Simulation summary

## gas-phase ligand exchange between Co(CH2CHCH2)(CO)3 and Al(CH3)2Cl to form CoCl(CO)3 and Al(CH2CHCH2)(CH3)2
ωB97M-V//ωB97X-D3(BJ) results
remark: not checked against measurements; DFT didn't confirm the whole path
transition-state enthalpy at 298 K (relative to the separated reactants, singlet path, step 1 of 2): 56.8 kJ/mol